{"compound": "cubic YN (100) on hexagonal ZnO (11-20)", "method": "r2SCAN+rVV10 with HSE06 band edges", "valence offset (film less substrate) [eV]": 1.85, "conduction offset (film less substrate) [eV]": 0.389}
{"compound": "orthorhombic Sr3Sn2O7 (100) on tetragonal BaHfN2 (001)", "method": "r2SCAN+rVV10 with HSE06 band edges", "valence offset (film less substrate) [eV]": -2.36, "conduction offset (film less substrate) [eV]": -0.374}
{"compound": "cubic Cs2PbCl6 (111) on trigonal SnS2 (0001)", "method": "r2SCAN+rVV10 with HSE06 band edges", "valence offset (film less substrate) [eV]": -0.564, "conduction offset (film less substrate) [eV]": -0.424}
{"compound": "cubic SrTiO3 (110) on cubic Ge (110), fit 2", "method": "r2SCAN+rVV10 with HSE06 band edges", "valence offset (film less substrate) [eV]": -3.42, "conduction offset (film less substrate) [eV]": -0.751}
{"compound": "cubic NaCl (100) on orthorhombic TlI (111)", "method": "r2SCAN+rVV10 with HSE06 band edges", "valence offset (film less substrate) [eV]": -2.03, "conduction offset (film less substrate) [eV]": 2.41}
{"compound": "P4/nmm PrOI(001) on P63/mmc MoSe2(0001)", "method": "r2SCAN+rVV10 with HSE06 band edges", "remark": "4f levels left out", "valence offset (film less substrate) [eV]": -1.33, "conduction offset (film less substrate) [eV]": 1.59}
{"compound": "CaFe2O4-type SrY2O4 (001) on rhombohedral AlF3 (11-20)", "method": "r2SCAN+rVV10 with HSE06 band edges", "valence offset (film less substrate) [eV]": 4.69, "conduction offset (film less substrate) [eV]": -0.753}
{"compound": "tetragonal BiOF (001) on fluorite CaF2 (110)", "method": "r2SCAN+rVV10 with HSE06 band edges", "valence offset (film less substrate) [eV]": 1.79, "conduction offset (film less substrate) [eV]": -3.50}
{"compound": "SiO2 (001) (P41212) on rhombohedral AlF3 (01-12)", "method": "r2SCAN+rVV10 with HSE06 band edges", "valence offset (film less substrate) [eV]": 2.02, "conduction offset (film less substrate) [eV]": -1.17}
{"compound": "cubic GaSb (110) on tetragonal Ca2ZnN2 (001)", "method": "r2SCAN+rVV10 with HSE06 band edges", "valence offset (film less substrate) [eV]": 0.116, "conduction offset (film less substrate) [eV]": -0.868}
{"compound": "orthorhombic Ge2ON2 (010) on rhombohedral IrF3 (10-11), fit 2", "method": "r2SCAN+rVV10 with HSE06 band edges", "valence offset (film less substrate) [eV]": -0.388, "conduction offset (film less substrate) [eV]": 0.840}
{"compound": "cubic Cs2GeF6 (110) on orthorhombic YF3 (010)", "method": "r2SCAN+rVV10 with HSE06 band edges", "valence offset (film less substrate) [eV]": -0.646, "conduction offset (film less substrate) [eV]": -2.17}